Simulation summary

According to r2SCAN, BiLu3O6 in Ibca has an enthalpy of formation of -3.2 eV atom⁻¹.